{"compound": "BeTa₂B₆", "space_group": "P6/mmm, no. 191", "method": "GGA-PBE", "heat of formation [eV atom⁻¹]": -0.39}
{"compound": "Cu₂TiZr", "space_group": "P3m1, no. 156", "method": "r²SCAN", "heat of formation [eV atom⁻¹]": -0.10}
{"compound": "Li₂WO₄ (lithium tungstate)", "space_group": "I4̄, no. 82", "system": "spin-restricted", "method": "GGA-PBE", "theoretical density [g/cc]": 4.41, "cohesive energy per atom [eV atom⁻¹]": 5.69}
{"compound": "LiMnTiO4", "space_group": "Imma", "method": "HSE", "calculated band-gap energy [eV]": 2.61}